Calculated properties

Task: estimate the PET-OMat-S (machine-learned potential) result for orthorhombic Nb2Ir5Al (Pmmm).
Answer: cell volume per atom 15.3 A^3/atom

Q: What does DFT (LDA) give for rhombohedral MgPb2ZnTe4 (R3m) (on the lattice of MgCd2ZnTe4) (remark: doubtful: a control may not isolate what it is meant to, or may not be quite as described)?
A: The theoretical VBM–CBM gap is 0.00 eV.